First-principles data

compound; space group; system; method; ionization potential [eV]
monoclinic Ca5Ge3O11; C2/m, no. 12; (0 1 -1) surface plane; r²SCAN; 5.90
Cd2B2O5; P-1; (10-2) surface; r²SCAN; 6.20
trigonal Ni5Cr2O8; P-3, no. 147; (0001) surface plane; r²SCAN; 4.48
tetragonal GaAl3Sb4; I-42m, no. 121; (1 0 2) surface plane; r²SCAN; 5.00
PbMgCl6; P-31c; (0001) surface; r²SCAN; 8.56
monoclinic Sc2TiO5; P2_1/c, no. 14; (1 0 -2) surface plane; r²SCAN; 6.54
monoclinic PdV2O6; C2/c, no. 15; (0 2 1) surface plane; r2SCAN+U+rVV10; 6.67
hexagonal Sr5PtBi3; P6_3/mcm, no. 193; (11-22) surface plane; r2SCAN+rVV10; 3.40